HSE06 hybrid DFT gives In substituting for Pb in BaPbTi2O6 (Amm2) (1 in 4) a lattice constant a of 3.856 Å, a lattice constant b of 7.723 Å, a lattice constant c of 9.109 Å, a mean distance from the doped site to its 8 nearest neighbours of 2.612 Å and a change in volume per atom of 1.187 %.
r2SCAN meta-GGA predicts that Ag₇Al (P-1, triclinic) has a lattice constant a of 4.998 Å, a lattice constant b of 5.004 Å and a lattice constant c of 5.772 Å.
r2SCAN meta-GGA gives PbSnTe2 (Pmma) a lattice constant a of 7.893 Å, a lattice constant b of 4.482 Å and a lattice constant c of 7.739 Å.
HSE06 hybrid DFT predicts that a substitutional molybdenum impurity at the niobium site (site 2 of 4) in VNb₄O₁₂ (P1, triclinic) (on 1 of 8 sublattice sites) has a lattice constant a of 5.107 Å, a lattice constant b of 5.558 Å, a lattice constant c of 7.640 Å, a mean distance from the doped site to its 6 nearest neighbours of 1.950 Å and a change in volume per atom of 0.621 %.
r2SCAN meta-GGA gives CrFe2GaC (P4/mmm) a lattice constant a of 3.796 Å and a lattice constant c of 3.977 Å.
r2SCAN meta-GGA predicts that a substitutional cadmium impurity at the gallium site (site 2 of 5) in Ga₅Al₂Sb₇ (Cm, monoclinic) (on 1 of 15 sublattice sites) has a lattice constant a of 7.547 Å, a lattice constant b of 4.356 Å, a lattice constant c of 24.98 Å, a mean distance from the doped site to its 4 nearest neighbours of 2.762 Å and a change in volume per atom of 0.724 %.
r2SCAN meta-GGA predicts that a substitutional phosphorus impurity at the sulfur site in TiNb₃S₆ (P6₃22, hexagonal) (on 1 of 24 sublattice sites) has a lattice constant a of 5.800 Å, a lattice constant c of 12.46 Å and a mean distance from the doped site to its 4 nearest neighbours of 2.473 Å.
DFT (PBEsol) gives a (001)-cut slab of Au₂Cu₃ (slab thickness of about 15 Å) a lattice constant a of 2.760 Å, a lattice constant b of 3.419 Å, a mean distance to the nearest neighbour of 2.555 Å and a height between the outermost atoms of 12.67 Å.
r2SCAN meta-GGA predicts that a substitutional germanium impurity at the silicon site in SiWO₅ (C2/c, monoclinic) (on 1 of 4 sublattice sites) has a lattice constant a of 7.483 Å, a lattice constant b of 7.447 Å, a lattice constant c of 7.358 Å, a mean distance from the doped site to its 4 nearest neighbours of 1.734 Å and a change in volume per atom of 1.290 %.
r2SCAN meta-GGA predicts that K₄ZnSb₂ (R-3m, rhombohedral) has a lattice constant a of 6.002 Å and a lattice constant c of 28.82 Å.
r2SCAN meta-GGA gives Ni₂RhAl₄ (I4/mmm, tetragonal) a lattice constant a of 2.749 Å, a lattice constant c of 25.29 Å, a density of 5.704 g/cm³, a mean distance to the nearest neighbour of 2.542 Å and a mean distance from Rh to its 14 nearest neighbours of 2.711 Å.
HSE06+D3 gives a substitutional tellurium impurity at the sulfur site (site 3 of 3) in Zr₂SnS₆ (P-3m1, trigonal) (on 1 of 24 sublattice sites) a lattice constant a of 3.668 Å, a lattice constant c of 18.35 Å, a mean distance from the doped site to its 3 nearest neighbours of 2.886 Å and a change in volume per atom of 2.097 %.